DFT results

[Cr(C6H4O2)(OH)(H2O)3] in aqueous solution, octahedral, quartet, ligand bound by 2 phenolic O; ligand, in any protonation state: catecholate / B3LYP-D4/C-PCM with no outer waters / bond length from Cr to the ligand's phenolic O 1.927 Å / bond length from Cr to hydroxide 1.894 Å / shortest bond length from Cr to water 2.101 Å / longest bond length from Cr to water 2.132 Å